First-principles data

Task: estimate the r²SCAN result for the neutral Si vacancy (site 2 of 3) in zirconium platinum palladium silicide (Zr2Pt3PdSi4) (space group P-4m2, no. 115) (40-atom simulation cell).
Answer: mean outward shift of the defect site's first shell of neighbours 0.021 Å and largest shift of a host atom 0.059 Å

Q: What does HSE give for a neutral Zn-on-La antisite in lanthanum zinc gallium germanide (La2Zn3GaGe4) (space group P-4m2, no. 115) (relative to the pure elements, supercell of 30 atoms) (remark: doubtful: it includes the strain energy of another functional's geometry)?
A: The formation energy is 3.3 eV.